Computed values

Compound	System	Functional	Remark	Net Ru growth per cycle (300 °C) [atoms/nm²]
thermal ALD of Ru on Ru(0001) from Ru(cod)(CO)3, then O2	doses: 10 Pa for 2 s then 100 Pa for 10 s, with 5 s purges, cod: 1,5-cyclooctadiene	a mean-field microkinetic model on optB88-vdW//rev-vdW-DF2 (worse than guessing on published processes)	this model missed its lab check; the model has no sink for the precursor's carbon, so any that stays limits growth; no growth of Ru, with solid C favoured; that may be false, as this functional puts deposition too far uphill	0.00